Simulation summary

| Crystal | Space group | Case | measured | Theory | Remark | Result |
|---|---|---|---|---|---|---|
| monoclinic Al₃V₂ | C2/m | uniaxial [001] strain of +2%, laterally clamped | - | DFT-LDA | - | density of states within about 0.2 eV of the Fermi level 0.431 states/eV per atom |
| cubic Ag₃KSe₄Ti | P4̄3m | - | - | PBEsol+SOC | - | computed band gap 1.12 eV |
| monoclinic FeMnNi₈Pt₂ | C2/m | - | - | HSE06 hybrid DFT | - | density of states within about 0.4 eV of the Fermi level 0.237 states/eV per atom; spin polarisation near the Fermi level -15.19 %; largest spin moment on one atom 4.144 μB; energy of mixing from MnPtNi4 and FePtNi4 in the Cmmm structure -11.07 meV/atom |
| trigonal CTi₂ | P3̄m1 | - | - | r2SCAN meta-GGA | - | lattice constant a 3.059 Å; lattice constant c 4.915 Å; density 4.492 g/cm³; mean distance to the nearest neighbour 2.113 Å; mean distance from Ti to its 3 nearest neighbours 2.113 Å |
| TaTiN2 | Pmc21 | - | - | PBEsol+DMFT | - | largest lasting moment of a d shell in the paramagnet 0.057 μB; largest instantaneous moment of a d shell 1.393 μB; mass enhancement of the quasiparticles 1.049 |
| Gd5ScTeO12 | P1 | - | - | DFT (PBEsol) | - | volume 13.5 Å³/atom |
| SnGe4 | R3m | - | - | BLYP | - | density of states within about 0.2 eV of the Fermi level 0.095 states/eV per atom |
| cubic AlCu₂Ti | Fm3̄m | uniaxial strain ε = +3% along [110] | - | r2SCAN meta-GGA | - | density 6.189 g/cm³; mean distance to the nearest neighbour 2.578 Å; shortest distance from Cu to its first shell of neighbours 2.576 Å; longest distance from Cu to its first shell of neighbours 2.628 Å; mean transverse strain -0.810 % |
| Pb2ZnO2Br2 | C2/m | - | - | rVV10+U | - | computed band gap 2.25 eV |
| Ba2PdCu | R3m | - | - | HISS | doubtful | mean Fermi velocity 4.570 10⁵ m/s |
| tetragonal AlAs₂In₂Sb | I4̄m2 | external pressure of 3 GPa | - | r2SCAN0 | - | computed smallest direct gap 1.886 eV |
| tetragonal Al₂MgSe₄ | I4̄2m | - | - | DFT-LDA | - | lowest optical phonon at the zone centre (negative if imaginary) 86.51 cm⁻¹; mean electronic relative permittivity 5.875; long-wavelength refractive index (mean over directions) 2.424; birefringence (extraordinary less ordinary index) -0.078 |
| tetragonal P₃Rb | I4/mcm | - | - | r2SCAN+D3(BJ)-ATM | - | volume 32.6 Å³/atom |
| tetragonal Al₃As₂P | I4̄m2 | (001) biaxial strain, ε = +2% | - | PBEsol+D3 | - | energy relative to the unstrained cell 5.796 meV/atom; mean in-plane stress, positive in tension 2.097 GPa |
| NaTlSe2 | R-3m | - | - | PET-OMat-S (machine-learned potential) | without LO-TO splitting | highest zone-center phonon frequency 150 cm-1 |
| YGaAl2N4 | Pmm2 | +3.6% uniaxial strain along [010], other dimensions held | - | r2SCAN meta-GGA | - | mean distance to the nearest neighbour 1.981 Å; shortest distance from Al to its first shell of neighbours 1.921 Å; longest distance from Al to its first shell of neighbours 2.007 Å |
| cubic AsGeV₆ | Pm3̄ | - | - | PET-OMat-S (machine-learned potential) | - | formation energy -0.38 eV/atom |
| K2MgH3F | Immm | -1% biaxial strain in the (001) plane | - | r2SCAN meta-GGA | - | computed smallest direct gap 4.485 eV |
| orthorhombic CuInS₃Sr | Cmcm | - | - | DFT (PBEsol) | - | lowest optical phonon at the zone centre (negative if imaginary) 42.18 cm⁻¹ |
| tetragonal AgAuMgY | I4/mmm | - | - | DFT-LDA | - | density of states within about 0.4 eV of the Fermi level 0.552 states/eV per atom; shear modulus (Hill average) 36.11 GPa; Young's modulus (Hill average) 96.30 GPa; highest zone-centre vibration of the computed cell 247.7 cm⁻¹; Poisson's ratio (Hill average) 0.334; longitudinal speed of sound in a polycrystal 4.012 km/s |
| Al4NAs3 | Amm2 | +3% biaxial strain in the (010) plane, other dimensions held | - | r2SCAN meta-GGA | doubtful: the average over energy may be far from the value at the Fermi level itself, and can even change the other way | density of states within about 0.2 eV of the Fermi level 0.079 states/eV per atom |
| MoSe3 | Imma | - | - | PBEsol+U | - | volume 22.5 Å³/atom |
| chalcopyrite AgAlTe₂ | - | - | band gap = 2.27 eV (chalcopyrite, direct) | revM06 | - | computed smallest direct gap 3.584 eV |
| cubic CaMgMoO₆Sr | F4̄3m | - | - | r2SCAN+D3(BJ) | - | lowest optical phonon at the zone centre (negative if imaginary) -184.0 cm⁻¹; mean electronic relative permittivity 4.508; long-wavelength refractive index (mean over directions) 2.123; birefringence (extraordinary less ordinary index) 0.000 |